Calculated properties

With DFT (r2SCAN), we obtain for AuSr [Fm-3m, #225] a mass per unit volume of 7.39 g cm⁻³, a cohesive energy of 3.32 eV/atom and a density of states at the Fermi level of 1.038 per eV per atom.
Calculations on Sr3In2As4 [C2/c] with r²SCAN+rVV10 yield a mass per unit volume of 5.05 g cm⁻³, a signed distance to the hull of all other phases (positive above) of 22 meV atom⁻¹ and a cohesive energy of 3.64 eV/atom.